Computed values

According to LAK on r2SCAN geometries, the 28 Zn atoms in amorphous indium gallium zinc oxide with an atomic ratio of In:Ga:Zn = 2:1:2 (defect-free, melt-quenched sample 1) (remark: such values missed their lab check; a learned potential made the glass) has a mean absolute ⁶⁷Zn quadrupolar coupling constant C_Q over all sites of 24.4 MHz, a mean abs(C_Q) of ⁶⁷Zn (21 sites, Zn–O CN = 4) of 23.0 MHz and a mean abs(C_Q) of ⁶⁷Zn (6 sites, Zn–O CN = 5) of 23.8 MHz.